Calculated properties

Ga<sub>3</sub>PdCa<sub>3</sub>Ge<sub>2</sub> in P31m, #157, aluminum atom occupying a germanium lattice site (Al<sub>Ge</sub>), substituted fraction x = 1/6 / HSE06 / ΔE<sub>sub</sub>: 1.06 eV
Cu2CoIrS4 in Pm, monoclinic / LDA / ΔE<sub>f</sub>: -0.40 eV per atom
CoRuBaO<sub>5</sub> in C2/c, #15 / PBEsol (remark: doubtful) / net magnetization: 0.22 μB/atom
PdFeNb2 (1 1 0) surface in No. 123, 7.9 Å thin film / HSE06 / density of states N(E) averaged over approximately E<sub>F</sub> ± 0.2 eV: 0.658 states/eV per atom
V<sub>2</sub>Ta<sub>2</sub>SrO<sub>11</sub> in Cm, #8, zirconium atom occupying a tantalum lattice site (Zr<sub>Ta</sub>) (site 2 of 2), substituted fraction x = 1/4 / r2SCAN+rVV10 / ΔE<sub>sub</sub>: 1.45 eV
Au<sub>6</sub>Ba<sub>2</sub>SiGe in P4mm, #99 / r2SCAN (remark: doubtful: the k-mesh, or the interpolation on it, may be too coarse) / lattice constant a: 6.600 Å / length of lattice vector c: 5.323 Å
Ru<sub>2</sub>B<sub>3</sub> in P6<sub>3</sub>/mmc, #194, palladium atom occupying a ruthenium lattice site (Pd<sub>Ru</sub>), substituted fraction x = 1/16 / r2SCAN / density of states N(E) averaged over approximately E<sub>F</sub> ± 0.4 eV: 0.215 states/eV per atom
Si<sub>3</sub>C<sub>2</sub>Ge in Pmn2<sub>1</sub>, #31, (100) surface plane, 4.7 Å thick layer / HSE06 (remark: doubtful: this k-mesh is coarse for a metal) / workfunction: 4.82 eV
Pb<sub>7</sub>S<sub>4</sub>Se<sub>3</sub> in C2/m, #12 / LDA / computed HOMO-LUMO gap: 0.000 eV
Pt<sub>2</sub>SSe<sub>2</sub>Te in Pm, #6, neutral interstitial selenium (Se<sub>i</sub>), 24 atoms per supercell / rVV10 / density of states N(E) averaged over approximately E<sub>F</sub> ± 0.4 eV: 0.324 states/eV per atom
Cd<sub>5</sub>S<sub>3</sub>Te<sub>2</sub> in Imm2, #44, (100) surface plane, 4.3 Å thick layer / LDA / computed energy gap: 2.11 eV; vs experiment: CdS0.6Te0.4 (alloy): optical gap = 1.54 eV (film, direct allowed transition, Tauc plot)
Pd8Ag, (100) film, about 8 Å thick ({110} on the underlying cubic axes), with Co for the outermost Pd / PBEsol / net magnetization: 0.86 μB/atom
CuSr<sub>2</sub>P<sub>2</sub>O<sub>8</sub> in C2/m, #12, arsenic atom occupying a phosphorus lattice site (As<sub>P</sub>), substituted fraction x = 1/4 / r2SCAN (remark: not the ground state) / total magnetic moment per cell: 2 μB / maximum local spin moment: 0.698 μB
Hg<sub>2</sub>CdSeTe<sub>2</sub> in Cm, #8, neutral interstitial cadmium (Cd<sub>i</sub>), 36-atom supercell, referenced to the pure elements / PET-OMat-S (machine-learned potential) / formation energy: 0.88 eV
MoNbS<sub>2</sub>Se<sub>2</sub> in Imm2, #44, arsenic atom occupying a sulfur lattice site (As<sub>S</sub>) (next to 3 Nb), substituted fraction x = 1/8 / r2SCAN+D3(BJ) / lattice constant a: 3.320 Å / unit-cell parameter b: 25.34 Å / length of lattice vector c: 5.734 Å / average of the 3 shortest interatomic distances from the doping site: 2.593 Å / relative change in volume per atom: 0.457 %
Sr2Pt4NiGe3 in P-4m2, Ga substituting for Pt (site 2 of 3), 6.25% Ga / HSE06 / density of states N(E) averaged over approximately E<sub>F</sub> ± 0.4 eV: 0.459 states/eV per atom
Ge<sub>2</sub>PtSe<sub>2</sub>Te<sub>2</sub> in C2/m, #12 / TASK / m<sub>e</sub>*: 0.18 m0
ZrHf<sub>2</sub>S<sub>4</sub>Se<sub>2</sub> in C2, #5, two-dimensional crystal, 1-layer-thick film / r2SCAN+D3(BJ) (remark: doubtful) / m<sub>e</sub>*: 0.45 m0
Ga<sub>3</sub>AlRu<sub>4</sub>Mn<sub>4</sub>Nb<sub>4</sub> in P-43m, #215 / PBEsol / density of states N(E) averaged over approximately E<sub>F</sub> ± 0.4 eV: 0.838 states/eV per atom / spin polarization near the Fermi level: -62.53 % / maximum local spin moment: 0.932 μB / alloy formation enthalpy from the F-43m parent compounds NbMnRuGa and NbMnRuAl: -0.398 meV per atom
BiSn<sub>2</sub>Au<sub>3</sub> in P2<sub>1</sub>/m, #11, (010) surface plane, 8.4 Å thick layer / HSE06 / workfunction: 4.28 eV
α-V<sub>2</sub>Zn<sub>3</sub>O<sub>8</sub>, arsenic atom occupying an oxygen lattice site (As<sub>O</sub>) (4-fold site), substituted fraction x = 1/16 / HISS / computed HOMO-LUMO gap: 0.065 eV / total magnetic moment per cell: 1 μB / maximum local spin moment: 0.412 μB
Ba2YNbO6 in Fm-3m, (110) surface, 8.9 Å film / PBEsol / specific surface energy: 1.33 J m-2
Ir<sub>4</sub>YMg in F-43m, #216, neutral antisite magnesium on the iridium sublattice (Mg<sub>Ir</sub>), 24 atoms per supercell / OFR2 / density of states N(E) averaged over approximately E<sub>F</sub> ± 0.4 eV: 0.693 states/eV per atom
MgZn5S3Se3 in Cm, P substituting for S (next to 2 Mg and 2 Zn), 16.7% P / PBEsol / computed maximum gap around the Fermi energy: 1.561 eV / computed HOMO-LUMO gap: 0.000 eV